First-principles data

- bare RuAl(110) surface, C atom (bonded to H, C and N, and to Ru of the surface) of intact adsorbed pyridine, at a coverage of 1.00/nm²: PBEsol ΔSCF on r2SCAN+rVV10 geometries (remark: its lab check passed, but had no case like this) C 1s core-level binding energy (CLBE, Fermi-level reference, aligned to one measured peak) 285.05 eV
- bare NiSi(010), in the setting Pnma, whose b is the shortest axis, C atom (in C3H5O; bonded to 2 H and 2 C) of reacted EtCOOH (split into C3H5O (on Ni and Si) and OH (on Si)), coverage 0.89 per nm²: PBEsol ΔSCF on r2SCAN+rVV10 geometries (remark: its lab check passed, but had no case like this; the thin slab distorts; the surface is metastable, as it has a lower form; other products may be lower) C 1s core-level binding energy (CLBE, Fermi-level reference, aligned to one measured peak) 284.39 eV